First-principles data

Compound & System & Theory & Remark & E(+1/-1) − E$_{V}$, with E$_{V}$ of Si [eV] & CTL (+1/-1) depth below the Si CBM [eV] & (+1/-1) charge transition level above the VBM of amorphous SiO$_{2}$ [eV] & Thermodynamic transition level (+1/-1), energy below the conduction band minimum of amorphous SiO$_{2}$ [eV] \\
\hline
interstitial H atom near the interface of a SiO$_{2}$ layer on Si(110) & bonded to 2 Si (charge +1) or 1 Si (charge -1), 3.4 Å into Si from interface 2 & HSE & one site in one model; its depth differs with its charge; this method missed its lab check & 0.89 & 0.23 & 4.49 & 2.99 \\